cubic InAs (F-43m, no. 216), bromine-on-arsenic substitution, in the growth that favours it most, with chemical potentials relative to the elements of -1.27 eV for Br and -0.52 eV for As; r²SCAN+rVV10 with HSE06 band edges + a hydrogenic model with r²SCAN's band mass (remark: not checked against measurements); defect formation energy of the +1 charge state for E_F at the valence band edge: 0.34 eV; defect formation energy of the 0 charge state for E_F at the valence band edge: 0.77 eV
GaAl7N8 (Cm), As on Ga's site, an ordered alloy, in the growth that favours it most, with chemical potentials relative to the elements of -0.64 eV for As and -0.27 eV for Ga; r²SCAN with HSE06 band edges (remark: an unsure finite-size correction; not checked against measurements); defect formation energy of the -3 charge state for E_F at the valence band edge: 19.96 eV; defect formation energy of the -4 charge state for E_F at the valence band edge: 25.47 eV
2H-MoS2, potassium at an interstitial site, in the growth that favours it most, with chemical potentials relative to the elements of -1.59 eV for K; r²SCAN+rVV10 with HSE06 band edges (remark: a lower state may be missing; not converged with the cell's size; not checked against measurements); defect formation energy of the +1 charge state for E_F at the valence band edge: 1.70 eV; formation energy for E_F in the middle of the band gap: 2.44 eV
zinc-blende GeSi (F-43m), Er on Ge's site, with the pure elements as reservoirs; HSE06 (remark: not converged with the cell's size; the guest's 4f shell is frozen; not checked against measurements); defect formation energy of the +1 charge state for E_F at the valence band edge: 2.36 eV; defect formation energy of the 0 charge state for E_F at the valence band edge: 2.52 eV
zeta-Nb2O5, sulfur-on-oxygen substitution, on the 8f site with 2 Nb neighbours at a mean 1.94 Å, in the growth that favours it most, with chemical potentials relative to the elements of -0.15 eV for S and -2.71 eV for O; r²SCAN with HSE06 band edges (remark: an unsure finite-size correction; not checked against measurements); defect formation energy of the +6 charge state for E_F at the valence band edge: -13.26 eV
AlSb (F-43m), interstitial Cl, in the growth that favours it most, with chemical potentials relative to the elements of -2.31 eV for Cl; r²SCAN+rVV10 with HSE06 band edges (remark: a lower state may be missing; not checked against measurements); defect formation energy of the 0 charge state for E_F at the valence band edge: 3.13 eV; defect formation energy of the -1 charge state for E_F at the valence band edge: 3.24 eV; formation energy for E_F in the middle of the band gap: 2.36 eV
w-AlN, chromium at an interstitial site, in the growth that favours it most, with chemical potentials relative to the elements of 0 eV for Cr; r²SCAN with HSE06 band edges (remark: a lower state may be missing; an unsure finite-size correction; not checked against measurements); defect formation energy of the +4 charge state for E_F at the valence band edge: -0.65 eV; defect formation energy of the +3 charge state for E_F at the valence band edge: -1.16 eV; defect formation energy of the +2 charge state for E_F at the valence band edge: 0.84 eV; formation energy for E_F in the middle of the band gap: 6.43 eV
1T-HfS2 (P-3m1, no. 164), ruthenium-on-hafnium substitution, in the growth that favours it most, with chemical potentials relative to the elements of -1.91 eV for Ru and -5.1 eV for Hf; r²SCAN+rVV10 with HSE06 band edges (remark: a lower state may be missing; not checked against measurements); defect formation energy of the +2 charge state for E_F at the valence band edge: 1.96 eV
orthorhombic ordered Hf0.5Zr0.5O2 (Cmmm, no. 65), boron-on-oxygen substitution, on the 4j site with 2 Hf + 1 Zr neighbours at a mean 2.10 Å, in the growth that favours it most, with chemical potentials relative to the elements of -0.18 eV for B and -4.2 eV for O; r²SCAN with HSE06 band edges (remark: the host itself is unstable; the chemical potentials are unsure; not checked against measurements); defect formation energy of the -2 charge state for E_F at the valence band edge: 13.30 eV; defect formation energy of the -3 charge state for E_F at the valence band edge: 17.31 eV
ScAl7N8 (Cm), As on N's site, an ordered alloy, on the 2a site with 4 Al neighbours at a mean 1.94 Å, in the growth that favours it most, with chemical potentials relative to the elements of 0 eV for As and -1.17 eV for N; r²SCAN with HSE06 band edges (remark: the host itself is unstable; the chemical potentials are unsure; an unsure finite-size correction; not checked against measurements); defect formation energy of the +5 charge state for E_F at the valence band edge: -0.45 eV; defect formation energy of the +4 charge state for E_F at the valence band edge: 0.29 eV; defect formation energy of the +3 charge state for E_F at the valence band edge: 0.27 eV
4H-SiC, rhenium-on-silicon substitution, on the 2b site with 4 C neighbours at a mean 1.89 Å, in the growth that favours it most, with chemical potentials relative to the elements of -0.13 eV for Re and -0.59 eV for Si; r²SCAN with HSE06 band edges (remark: an unsure finite-size correction; not checked against measurements); defect formation energy of the +3 charge state for E_F at the valence band edge: 1.95 eV
diamond (C), substitutional indium, in the growth that favours it most, with chemical potentials relative to the elements of 0 eV for In and 0.12 eV for C; r²SCAN with HSE06 band edges (remark: not converged with the cell's size; not checked against measurements); defect formation energy of the +1 charge state for E_F at the valence band edge: 14.38 eV; defect formation energy of the 0 charge state for E_F at the valence band edge: 15.35 eV; defect formation energy of the -1 charge state for E_F at the valence band edge: 17.19 eV; formation energy for E_F in the middle of the band gap: 14.54 eV
zinc-blende GaSb (F-43m), C on Sb's site, in the growth that favours it most, with chemical potentials relative to the elements of 0 eV for C and -0.42 eV for Sb; r²SCAN+rVV10 with HSE06 band edges + a hydrogenic model with r²SCAN's band mass (remark: an unsure finite-size correction; not checked against measurements); defect formation energy of the 0 charge state for E_F at the valence band edge: 2.50 eV
alpha-Ga2O3 (R-3c, no. 167), palladium-on-gallium substitution, in the growth that favours it most, with chemical potentials relative to the elements of -0.08 eV for Pd and -3.53 eV for Ga; r²SCAN with HSE06 band edges (remark: not checked against measurements); defect formation energy of the +1 charge state for E_F at the valence band edge: -1.47 eV; defect formation energy of the 0 charge state for E_F at the valence band edge: 1.50 eV; defect formation energy of the -1 charge state for E_F at the valence band edge: 4.96 eV; defect formation energy of the -2 charge state for E_F at the valence band edge: 10.40 eV; formation energy for E_F in the middle of the band gap: 0.85 eV
Ta3N5 (Cmcm), P on Ta's site, on the 8f site with 6 N neighbours at a mean 2.09 Å, with chemical potentials relative to the elements of -0.37 eV for P and -1.68 eV for Ta; r²SCAN with HSE06 band edges (remark: not checked against measurements); defect formation energy of the +4 charge state for E_F at the valence band edge: -1.12 eV; defect formation energy of the +3 charge state for E_F at the valence band edge: -0.23 eV; defect formation energy of the 0 charge state for E_F at the valence band edge: 2.57 eV; defect formation energy of the -1 charge state for E_F at the valence band edge: 5.14 eV; defect formation energy of the -2 charge state for E_F at the valence band edge: 7.39 eV
zinc-blende ZnTe, chromium at an interstitial site, in the growth that favours it most, with chemical potentials relative to the elements of 0 eV for Cr; r²SCAN+rVV10 with HSE06 band edges (remark: a lower state may be missing; not checked against measurements); defect formation energy of the +2 charge state for E_F at the valence band edge: 0.40 eV; defect formation energy of the +1 charge state for E_F at the valence band edge: 0.62 eV; defect formation energy of the -1 charge state for E_F at the valence band edge: 5.26 eV; defect formation energy of the -2 charge state for E_F at the valence band edge: 7.50 eV; formation energy for E_F in the middle of the band gap: 1.79 eV
monoclinic As2Se3 (C2/m, no. 12), silicon at an interstitial site, in the growth that favours it most, with chemical potentials relative to the elements of -1.1 eV for Si; r²SCAN+rVV10 with HSE06 band edges (remark: a lower state may be missing; not checked against measurements); defect formation energy of the +4 charge state for E_F at the valence band edge: 0.38 eV; defect formation energy of the +3 charge state for E_F at the valence band edge: 0.85 eV; defect formation energy of the +2 charge state for E_F at the valence band edge: 0.46 eV; defect formation energy of the +1 charge state for E_F at the valence band edge: 1.24 eV; defect formation energy of the 0 charge state for E_F at the valence band edge: 2.04 eV; formation energy for E_F in the middle of the band gap: 1.52 eV
InAl7N8 (Cm), Si on N's site, an ordered alloy, on the 2a site with 4 Al neighbours at a mean 1.94 Å, with chemical potentials relative to the elements of -2.71 eV for Si and -0.2 eV for N; r²SCAN with HSE06 band edges (remark: not checked against measurements); defect formation energy of the +2 charge state for E_F at the valence band edge: 6.66 eV; defect formation energy of the +1 charge state for E_F at the valence band edge: 7.91 eV; defect formation energy of the 0 charge state for E_F at the valence band edge: 9.98 eV; defect formation energy of the -1 charge state for E_F at the valence band edge: 12.76 eV; formation energy for E_F in the middle of the band gap: 9.98 eV
rhombohedral Sb2Te3 (R-3m), interstitial Zn, in the growth that favours it most, with chemical potentials relative to the elements of -0.85 eV for Zn; r²SCAN+rVV10 with HSE06 band edges + a hydrogenic model with r²SCAN's band mass (remark: an unsure finite-size correction; a lower state may be missing; not checked against measurements); defect formation energy of the +1 charge state for E_F at the valence band edge: 1.34 eV; defect formation energy of the 0 charge state for E_F at the valence band edge: 1.77 eV
WO3 (P21/c), Ca on W's site, in the growth that favours it most, with chemical potentials relative to the elements of -6.87 eV for Ca and -5.96 eV for W; r²SCAN with HSE06 band edges (remark: not checked against measurements); defect formation energy of the -4 charge state for E_F at the valence band edge: 13.30 eV
2H-WS2, silicon-on-sulfur substitution, in the growth that favours it most, with chemical potentials relative to the elements of -0.5 eV for Si and -1.37 eV for S; r²SCAN+rVV10 with HSE06 band edges (remark: not checked against measurements); defect formation energy of the -1 charge state for E_F at the valence band edge: 3.27 eV; defect formation energy of the -2 charge state for E_F at the valence band edge: 4.51 eV; formation energy for E_F in the middle of the band gap: 2.48 eV
romarchite (SnO), silicon-on-tin substitution, in the growth that favours it most, with chemical potentials relative to the elements of -3.29 eV for Si and 0 eV for Sn; r²SCAN+rVV10 with HSE06 band edges (remark: an unsure finite-size correction; not checked against measurements); defect formation energy of the +2 charge state for E_F at the valence band edge: 3.27 eV; defect formation energy of the +1 charge state for E_F at the valence band edge: 3.21 eV; formation energy for E_F in the middle of the band gap: 3.34 eV
zinc-blende GaP (F-43m), interstitial H, in the growth that favours it most, with chemical potentials relative to the elements of -0.71 eV for H; r²SCAN with HSE06 band edges (remark: not checked against measurements); defect formation energy of the +1 charge state for E_F at the valence band edge: 1.19 eV; defect formation energy of the -1 charge state for E_F at the valence band edge: 3.74 eV; formation energy for E_F in the middle of the band gap: 2.32 eV
monoclinic HfO2, selenium-on-oxygen substitution, on the 4e site with 3 Hf + 1 O neighbours at a mean 2.19 Å, with the pure elements as reservoirs; HSE06 (remark: an unsure finite-size correction; not checked against measurements); defect formation energy of the +6 charge state for E_F at the valence band edge: -2.58 eV